Computed values

Crystal, Space group, System, Functional, Result
MgZn3O4, "P3m1, no. 156", "(11-20) facet, 8.1 Å slab", PBE+D3(BJ), CBM depth below vacuum 3.7 eV
In3GaTe4, I-42m, "(100) surface, 12.4 Å film", GGA-PBE, CBM depth below vacuum 4.6 eV
CoFe, Cmmm, "(100) surface, 6.9 Å film", WC, work function 3.5 eV
β-NiAl, -, "(1 1 0) facet, 8.2 Å slab", GGA-PBE, surface energy per unit area 1.6 J/m^2
ZnCr2O2Se2, "Cm, no. 8", "neutral Se vacancy (site 1 of 3), 28-site supercell", GGA-PBEsol, mean outward NN displacement Δr around the defect 0.199 Å; displacement d_max of the most displaced host atom 0.767 Å
Ta2VC3, "I4/mmm, no. 139", "(1 1 0) facet, 4.4 Å slab", GGA-PBE, mean nearest-neighbour distance 2.097 Å; film thickness t from the outermost nuclear positions 2.221 Å; smallest interatomic separation 2.039 Å
Y2ScInN4, "R3m, no. 160", "(11-20) facet, 5.0 Å slab", GGA-PBEsol, CBM depth below vacuum 3.0 eV
TiSnO4, "I-4m2, no. 119", "(1 0 0) facet, 7.7 Å slab", rigid-ion Morse (force field), surface energy per unit area 1.7 J/m^2